First-principles data

* interstitial O near the interface of SiO2 on Si(001) (model 2), 8.2 Å into the Si from interface 2, bonded to 2 Si at charge 0, Fermi level at the VBM of Si, against O2 molecules: HISS (remark: one site in one model; not checked against measurements) defect formation energy E_f for q = 0 -2.97 eV